[r2SCAN + T-matrix and Boltzmann transport] 3C-silicon carbide (F-43m, No. 216), platinum incorporated on the silicon sublattice (Pt_{Si}), charge +2, no free-carrier scattering, 1e20 defects/cm³ (remark: this method missed its lab check on dopants that give free carriers; the defect's scattering is probably a little low): mean defect-induced phonon scattering rate at 2 THz = 5.3 ns⁻¹, mean defect-induced phonon scattering rate at 3 THz = 250 ns⁻¹, mean defect-induced phonon scattering rate at 4 THz = 320 ns⁻¹, mean defect-induced phonon scattering rate at 6 THz = 58 ns⁻¹, mean defect-induced phonon scattering rate at 8 THz = 70 ns⁻¹, mean defect-induced phonon scattering rate at 12 THz = 89 ns⁻¹